DFT results

| formula | case | theory | remark | Hf 4f7/2 BE (vs. E$_{vac}$ of the adsorbate-free surface, one-point calibration to experiment) [eV] |
|---|---|---|---|---|
| hydroxylated m-HfO$_2$($\bar{1}$11) slab with 2.3 singly coordinated and 2.3 bridge-bonded OH groups per nm² of surface | surface Hf atom (bonded to 6 O, and to O of the adsorbate; 1.8 Å below the adsorbate-free surface's top heavy atom) beside the adsorbed product of the step O-SiH2(NEt2)* + H2O → O-SiH2(OH)* + HNEt2 (earlier: SiH2(NEt2)2 binds at O-H and loses NEt2 as HNEt2), at a coverage of 0.76/nm² | PBEsol ΔSCF on r2SCAN+rVV10 geometries | its lab check passed, but had no case like this; its calibration, in a metal, may not carry over; the product may have lower forms; less sure for a transition metal in a compound | 21.12 |